[RPBE] Dion–Jacobson layered perovskite CsLaNb2O7, uniaxially strained by +2% along [100]: theoretical energy gap = 1.49 eV
[GGA-PBE] tetragonal NaAuB2Te4 (space group I422, no. 97): theoretical energy gap = 0.00 eV
[GGA-PBEsol] monoclinic MoTa3O8 (space group Cm, no. 8), external pressure of 6 GPa: theoretical energy gap = 0.00 eV
[GGA-PBE] orthorhombic HfZrTi2S8 (space group C222, no. 21): theoretical energy gap = 0.00 eV